At the AM05 level, Al incorporated on the Ge sublattice (AlGe) (site 4 of 8) in SnGe₈C (Cm, monoclinic) (substituted fraction x = 1/24) (remark: doubtful: it includes the strain energy of another functional's geometry) shows an energy of substitution of 0.46 eV. According to vdW-DF-C09, Ge incorporated on the Bi sublattice (GeBi) (site 2 of 2) in rhombohedral BaBiO₃ (substituted fraction x = 1/6) (remark: doubtful: it includes the strain energy of another functional's geometry) has an energy of substitution of -1.44 eV.